r2SCAN meta-GGA gives the (010) CoNiCu surface (space group Imm2) (9.0 Å thick) (remark: doubtful: it includes the strain energy of another functional's geometry) a specific surface energy of 2.08 J/m^2.
GGA-PBE predicts that Sr2TiSnO6 (space group Fm-3m) has a frequency of the highest optical mode at Γ in the computed cell of 787.8 cm^-1.
HSEsol gives the (001) surface of rock-salt LiCl (space group Fm-3m) (10.1 Å film) an ionisation energy of 8.07 eV.
GGA-PBEsol predicts that Ni3Zn2Sn2 (space group C2/m) has a heat of formation of -0.15 eV per atom.
PET-OMat-S (machine-learned potential) gives the (11-20) surface of Ge3C (space group P-6m2) (9.1 Å film) a specific surface energy of -0.10 J/m^2.
PET-OMat-S+D3(BJ) (machine-learned potential) gives a neutral vacancy on the In sublattice (site 5 of 5) in ordered InAs0.4Sb0.6 (space group Cm) (30-site supercell, all Δμ = 0 relative to the elemental phases) an E_f of 2.11 eV.
PBE+D3 predicts that a nanosheet of ordered In0.5Ga0.5Se (space group Pmn21) (2 monolayers) has a conduction band minimum below the vacuum level of 4.37 eV.
GGA-PBE gives the (100) α-CdSO4 surface (space group Pmn21) (13.2 Å thick) a conduction band minimum below the vacuum level of 4.86 eV.